DFT results

1. tetragonal LuRuZn<sub>2</sub> in I4/mmm, #139: PBEsol volume 15.7 Å³ per atom
2. tetragonal Mg<sub>6</sub>InSn in P4/mmm, #123: LDA volume 22.0 Å³ per atom